Calculations on Cu$_2$InFeSe$_4$ (100) [#121] (8.5 Å film) with DFT-PBEsol yield an electron work function of 4.74 eV.